Computed values

| Formula | Space group | System | Functional | Remark | Electron affinity χ [eV] | expt. |
|---|---|---|---|---|---|---|
| Sb4AsTe4Br | - | nanosheet | PBEsol | doubtful | 4.61 | - |
| (10-11)-oriented trigonal CaCd2Sb2 surface | P-3m1, #164 | thickness t = 10.6 Å | PBEsol | - | 3.90 | - |
| SnGeSi | P3m1 | (11-20) surface, 6.2 Å film, hydrogen-capped | r2SCAN | - | 3.20 | - |
| monoclinic ordered MoS0.5Se1.5 | C2/m, #12 | nanosheet, 2-layer slab | PBE+D3(BJ) | - | 3.84 | - |
| Ba3GaN3 | - | (0001) film, about 8 Å thick (on the ordered crystal's own axes), with Al for the outermost Ga | PW91 | - | 2.25 | - |
| In3GaSe3Te | - | sheet | PBEsol | doubtful | 4.00 | - |
| (0001)-oriented corundum-type diindium trioxide surface | - | thickness t = 9.7 Å | r2SCAN | - | 4.60 | In2O3 (Ia-3): electron affinity = 4.5 eV |
| In2Al2N3As | Cm | (010) surface, 8.8 Å film | LDA | - | 4.63 | - |
| monoclinic In4TeSeS2 | Cm, #8 | nanosheet, 3-layer slab | HSE06@PBE | doubtful | 4.15 | - |
| tetragonal zinc monosulfide (ZnS) | P4_2/mnm, #136 | (001) surface plane, thickness t = 15.2 Å | r2SCAN | - | 3.37 | ZnS (phase not stated): electron affinity = 3.9 eV (300 K) |
| (010)-oriented orthorhombic ordered Sn0.5Ge0.5N surface | Ima2, #46 | thickness t = 7.8 Å | LDA | - | 3.80 | - |
| CdCl2 | R-3m | sheet, 2 layers | HSE06@PBE | - | 3.82 | - |
| HfZrO4 | I-4m2 | (100) surface, 4.0 Å film | HSE06@PBE | - | 2.37 | - |
| (010)-oriented monoclinic GeSi2N4 surface | P2_1/m, #11 | thickness t = 4.5 Å | revTPSS | - | 5.07 | - |
| rhombohedral bismuth sulphide (Bi2S3) | R-3m, #166 | nanosheet, 1L | PBE+D3(BJ) | - | 5.27 | - |
| Ge2SSe | P21/m | sheet, 4 layers | LDA | - | 3.90 | - |
| (11-20)-oriented rhombohedral MgScAlO4 surface | R3m, #160 | thickness t = 8.2 Å | HSE06 | - | 1.60 | - |
| rhombohedral SnHfO3 | R-3, #148 | nanosheet, 1L | r2SCAN+rVV10 | - | 1.85 | - |
| (010)-oriented orthorhombic In2AlAsSb2 surface | Imm2, #44 | thickness t = 13.2 Å | HSE06@PBE | - | 3.86 | - |
| tetragonal LaVO4 | I41/amd | (110) surface, 10.5 Å film | HSE06 | - | 3.74 | - |
| (010)-oriented monoclinic Ba3Zn2As4 surface | C2/m, #12 | thickness t = 9.0 Å | HSE06 | - | 2.69 | - |
| tetragonal silicon(IV) oxide (SiO2) | I-4, #82 | (110) surface plane, thickness t = 12.5 Å | PBEsol | - | 4.40 | SiO2 (amorphous): electron affinity = 0.9 eV (298 K) |
| rhombohedral ordered AlSe0.5S0.5 | R3m, #160 | nanosheet, 1L | HSE06@PBE | doubtful | 3.76 | - |
| monoclinic InAlS3 | Cm, #8 | nanosheet, 2-layer slab | PBE+D3 | doubtful | 5.31 | - |